Computed values

Calculations on the reaction 3 Al(CH3)3(g) + TiI4(g) → Al3Ti(s) + 5/2 C2H6(g) + 4 CH3I(g) with ωB97M-V with measured sublimation enthalpies and rev-vdW-DF2's formation energy of the solid (remark: this method missed its lab check) yield a heat of reaction at 298 K (ΔH) of 1.00 eV.

With r2SCAN + T-matrix and Boltzmann transport, we obtain for the oxygen monovacancy (V_O) in β-gallium sesquioxide (threefold-coordinated O site (two octahedral Ga neighbors), neutral charge state, defect concentration 1×10²⁰ cm⁻³, lattice parameters b < c < a) (remark: this method missed its lab check; a lower structure may have been missed; this charge state may not be the stable one) a lattice thermal conductivity κ_lat in the [100] direction at room temperature of 11.5 W/mK, a κ_L along b at room temperature of 18.2 W/mK and a κ_ph (⊥ ab, T = 300 K) of 15.1 W/mK.

Calculations on single W atom on freestanding 1H-phase WS2 monolayer with two S vacancies on opposite faces at nearest sites (at its landing site) with r2SCAN+rVV10 (remark: this method missed its lab check) yield a distance of the atom from the monolayer mid-plane of 1.57 angstrom.

Calculations on a surface Ru atom (bonded to 6 Al and 4 Ru, and to C and Al of the adsorbate; 0.2 Å above the adsorbate-free surface's top heavy atom) beside intact adsorbed AlEt3 on clean (110) surface of RuAl (1.00 nm⁻² coverage) with r2SCAN on r2SCAN+rVV10 geometries yield a ground-state Bader charge of Ru of -1.92 e and a Bader charge on Ru in the core-hole state, including the charge of the hole of -1.68 e.

With DFT-HSE06, we obtain for the Ir_Ga defect in monoclinic indium gallium zinc oxide (InGaZnO4) (P2/m, #10) (Ga and Zn ordered in rows, charge +3, spin 1/2, about Cs symmetry, nucleus: O with 1 Ir at 1.92 Å and 3 In at 2.30 to 2.33 Å, 1.92 Å from the atom with the most spin) a p-projected spin magnetization within the atom's PAW sphere of 0.089 electrons.

Calculations on the reaction GaCl3(g) → GaCl2* + Cl* (dissociative adsorption; GaCl2 goes to the Ga adatom and Cl to the Ga rest atom) at an adatom and the nearest rest atom (bare Ga and bare Ga) on clean GaN(0001)-(2×2) surface with Ga adatoms (surface cell area 1.05 nm²) with r2SCAN+rVV10 (remark: the saddle may be that of another motion) yield a zero-point correction to E_a from the adsorbed state of -0.01 eV and a ΔZPE of the transition state relative to the separated reactants of 0.02 eV.

With RPBE ΔSCF on r2SCAN+rVV10 geometries, we obtain for a C atom (in CO; bonded to O, and to 2 Si and Ti of the surface) of reacted CoCp(CO)2 (split into C5H5Co (on Si and Ti), CO (on Ti) and CO (on Si and Ti)) on TiSi2(001) (Strukturbericht C54, clean surface) (0.64 nm⁻² coverage) (remark: its lab check passed, but had no case like this; the thin slab distorts; the surface is metastable, as it has a lower form; other products may be lower) a C 1s core-electron binding energy (CEBE) from E_F on a scale anchored to one measured line of 283.84 eV.

Calculations on the Cu_Mo defect in tetragonal moly disilicide (MoSi2) (I4/mmm, #139) (rich limits from the elemental reference phases or the onset of spontaneous vacancy formation, neglecting secondary compound phases) with DFT-r2SCAN (remark: not checked against measurements; may not be converged with the cell's size) yield a solution energy of Cu under Mo-rich conditions, relative to bulk Cu of 3.47 eV and a solution energy of Cu under Si-rich conditions, relative to bulk Cu of 2.06 eV.

Calculations on layered hexagonal Al0.75Sc0.25N doped with 8.33 cat% B, held flat (on a wurtzite-phase (0001) template at -2% epitaxial strain, single quasirandom Al32Sc12B4N48 supercell) with HSE06 on r2SCAN+rVV10 geometries (remark: not checked against measurements) yield a ΔE relative to the wurtzite film of 291.1 meV per formula unit.

Calculations on the formation of cyclo[C(CH3)CH2CH2CH2CH]* and H* from cyclo[C(CH3)CH2CH2CH2CH2]* on the Si termination of PtSi(011) (lattice constants b < a < c) with rev-vdW-DF2 (remark: this method missed its lab check) yield a reaction barrier measured from the adsorbed reactant of 1.20 eV.

With r2SCAN with HSE06 band edges, we obtain for the Ag_Zr defect in ferroelectric orthorhombic zirconium(IV) oxide (remark: such peaks were too low in GaN) a luminescence band maximum for radiative capture of a hole by the defect with charge -3 of 2.00 eV.

Calculations on the gas-phase reaction HfF4 + H2S → HfF3(SH) + HF with transition-state theory on ωB97M(2)//PBE0-D3(BJ) (remark: not checked against measurements; the saddle lies below the separated products; the barrier from the reactants' complex may be much higher) yield a lg(k′/s⁻¹) at 200 °C and 100 Pa coreactant partial pressure, pseudo-first-order of -2.8, a lg(k′/s⁻¹) at 300 °C and 100 Pa coreactant partial pressure, pseudo-first-order of -1.7 and a lg(k′/s⁻¹) at 400 °C and 100 Pa coreactant partial pressure, pseudo-first-order of -1.0.

With rev-vdW-DF2//r2SCAN+rVV10, we obtain for the reaction H2O(g) → O(surface) + H2(g) on O-covered diamond(100) at 7.9 O atoms/nm², starting from the clean (2×1) symmetric-dimer surface (surface unit cell of 1.01 nm²) (remark: r2SCAN+rVV10 missed its lab check on metals; a rebuilt layer, which a real surface needn't reach; r2SCAN+rVV10's magnetism here may be an artefact) a mean ΔE_rxn from zero up to this coverage of -0.40 eV.

Calculations on the Hf_Si defect in c-elemental silicon with DFT-HSE06 (remark: a charge may not be stable) yield a most positive stable charge state of 2 e.

With HSE06-D3(BJ)//r2SCAN+rVV10 with a ωB97M-V cluster correction, we obtain for the etch step (*CH2)SiF2(CH3) + HF(g) + NH3(g) → *CH3 + NH3(g) + SiF3(CH3)(g) (HF breaking the last Si-C back bond, with NH3 as the proton's relay) on hydroxylated (101) face of α-cristobalite (SiO2) bearing 4.9 Q³ silanols per nm² (1.63 nm² supercell) (remark: r2SCAN+rVV10 missed its lab check on barriers; a higher saddle may lie on the way; the saddle covers only a later part of the step; the saddle covers only part of the step) an activation energy of the reverse reaction starting from the adsorbed products of 2.28 eV.

With r2SCAN+rVV10, we obtain for 1H-WS2 monolayer, free-standing, with two side-by-side S vacancies in the upper S plane and one Hf atom (transition state for permeation through the layer) a deformation energy of the sheet of 6.36 eV.

With ωB97X-D3(BJ), we obtain for the reactant complex of the gas-phase reaction Ru(chd)(CO)2 + HOSiH2OSiH2OH → RuH(OSiH2OSiH2OH)(chd)(CO)2 (singlet; second reactant: a molecular model of a pair of neighbouring silanols; surface modeled: silica; chd: 1,3-cyclohexadiene) a distance between the H and O atoms whose bond is broken in the reaction of 0.96 angstrom, a Mayer bond order of the reaction's scissile H–O bond of 0.92, a ruthenium–hydrogen distance for the bond that the reaction forms of 3.53 angstrom, a bond order (Mayer) of the Ru–H bond formed on going from reactants to products of 0.00, a ruthenium–oxygen distance for the bond that the reaction forms of 3.48 angstrom and a bond order (Mayer) of the Ru–O bond formed on going from reactants to products of 0.00.

With r2SCAN+rVV10//rev-vdW-DF2, we obtain for the reaction C2H5* → CH3CH* + H* on Co/Si-terminated CoSi2(110) (remark: the same calculation in rev-vdW-DF2 missed its lab check) a reaction barrier measured from the adsorbed reactant of 0.40 eV.

With DFT-r2SCAN, we obtain for the Mo_Cd defect in zinc-blende cadmium monosulfide a molybdenum Bader net charge at a total defect charge of +2 of 1.53 e and a molybdenum Bader net charge at a total defect charge of +1 of 1.38 e.

With r2SCAN-D4//ωB97X-D3(BJ), we obtain for the gas-phase DEA reaction Zr(O)H2 + e⁻ → Zr(O)H⁻ + H (remark: not checked against measurements) a thermochemical onset at 0 K of 1.70 eV.

Calculations on a vacancy of Zr next to interstitial H in HfZrO4 (Pc) (polar orthorhombic phase, Hf and Zr in alternate (001) planes, charge -3, C1 symmetry, atom: the defect's H, with 1 O as neighbours) with DFT-r2SCAN yield a largest principal self-force constant with all other atoms frozen of 48.2 eV/Å², an on-site force constant along the intermediate principal axis (all other atoms fixed) of 2.39 eV/Å², a smallest eigenvalue of the on-site force-constant matrix with all other atoms held fixed of 0.72 eV/Å² and a harmonic zero-point energy difference (H minus D) of 85 meV.

With HSE06 on r2SCAN+rVV10 geometries, we obtain for polar orthorhombic Pca2₁ Hf0.5Zr0.5O2 with a proton bound to O at the 180° domain wall on (100) (with tetragonal displacements continuing across the wall and no slip of the polar layers, alternating cation planes normal to c, charge state +1, 4-fold coordinated oxygen site at (0.25, 0.25, 0.25) in reduced coordinates of the nonpolar parent, 51 Å² of wall per defect, wall motion keeping oxygen in its tetrahedral cation cage) (remark: not checked against measurements; the proton changes its anion as the wall passes; the fixed cell favours places midway through a step; depends on the cell's width; a lower path may be missing; a well on the path isn't counted; uncorrected for its images' field, which can attract the wall; the defect changes its form as the wall passes) an E_a for the wall step through the defect, easier direction of 0.266 eV and a domain-wall step barrier through the defect, harder direction of 0.380 eV.

With ωB97X-D3(BJ), we obtain for gaseous W(O)H⁻ (triplet, anion of: hydridooxotungsten) a zero-point vibrational energy of 0.193 eV.

With r2SCAN-D4//ωB97X-D3(BJ), we obtain for the gas-phase dissociation SbClBr → SbBr + Cl (remark: not checked against measurements) a bond dissociation energy at 0 K of 3.24 eV.